DFT results

formula, case, method, remark, zero-point energy EZP [eV]
gaseous BMe2(CH2SiMe3)⁺, "doublet, cation of: dimethyl(trimethylsilylmethyl)borane", ωB97X-D3(BJ), -, 5.833
gaseous Co(CO)2(NO)(PMe3)⁺, "doublet, cation of: dicarbonyl(nitrosyl)(trimethylphosphine)cobalt", ωB97X-D3(BJ), -, 3.785
gaseous V(vinyl)4⁻, "triplet, anion of: tetravinylvanadium", ωB97X-D3(BJ), -, 4.425
gaseous MoO2Cl2(thf)⁺, "doublet, in loosely held pieces, cation of: dichlorodioxo(tetrahydrofuran)molybdenum", ωB97X-D3(BJ), -, 3.411
gaseous AsH2(NiPr2)⁻, "doublet, anion of: (diisopropylamino)arsine", ωB97X-D3(BJ), the ion is at best metastable, 5.622
gaseous AsMe2(OSiMe3)⁻, "doublet, in loosely held pieces, anion of: dimethyl(trimethylsiloxy)arsine", ωB97X-D3(BJ), the ion is at best metastable, 5.096
gaseous Cu(nacnac)(SMe2), "name: (dimethyl sulfide)(N,N'-dimethyl-2,4-pentanediiminato)copper", ωB97X-D3(BJ), -, 7.423
gaseous TeH(NEt2), name: (diethylamido)hydridotellurium, ωB97X-D3(BJ), -, 3.991
gaseous PdCpH, name: (cyclopentadienyl)hydridopalladium, ωB97X-D3(BJ), -, 2.471
gaseous MoCl(NCMe)2⁻, "singlet, anion of: bis(acetonitrile)chloromolybdenum", ωB97X-D3(BJ), -, 2.588
gaseous Hf(NMe2)3(OAc)⁻, "doublet, anion of: (acetato)tris(dimethylamido)hafnium", ωB97X-D3(BJ), the ion is at best metastable, 7.979
gaseous TeH(NHtBu), name: (tert-butylamido)hydridotellurium, ωB97X-D3(BJ), -, 3.971
gaseous Sb(NHMe)3, name: tris(methylamido)antimony, ωB97X-D3(BJ), -, 4.428
gaseous SbCl2(OtBu), name: (tert-butoxo)dichloroantimony, ωB97X-D3(BJ), -, 3.516
gaseous BMe2(dmp), name: (3-dimethylaminopropyl)dimethylborane, ωB97X-D3(BJ), -, 6.832
gaseous NiH(iPr-amd), "name: (N,N'-diisopropylacetamidinato)hydridonickel", ωB97X-D3(BJ), -, 6.835
gaseous SePhCl⁻, "doublet, anion of: chloro(phenyl)selenium", ωB97X-D3(BJ), -, 2.489
gaseous Nb(SiMe3)F4, name: tetrafluoro(trimethylsilyl)niobium, ωB97X-D3(BJ), -, 3.303
gaseous Pt(MeCp)HMe2⁺, "doublet, rearranged, cation of: hydridodimethyl(methylcyclopentadienyl)platinum", ωB97X-D3(BJ), -, 5.338
gaseous CoCl2(thf)⁺, "quintet, cation of: dichloro(tetrahydrofuran)cobalt", ωB97X-D3(BJ), -, 3.337
gaseous P(NH2)(OtBu)2⁻, "doublet, in loosely held pieces, anion of: aminobis(tert-butoxy)phosphine", ωB97X-D3(BJ), the ion is at best metastable, 7.485
gaseous MgCp(SiMe3), name: (cyclopentadienyl)(trimethylsilyl)magnesium, ωB97X-D3(BJ), -, 5.348
gaseous Cu(nacnac)(CNMe)⁺, "doublet, cation of: (N,N'-dimethyl-2,4-pentanediiminato)(methyl isocyanide)copper", ωB97X-D3(BJ), -, 6.575
gaseous Co(CO)2(NO)(thf)⁻, "doublet, in loosely held pieces, anion of: dicarbonyl(nitrosyl)(tetrahydrofuran)cobalt", ωB97X-D3(BJ), -, 3.844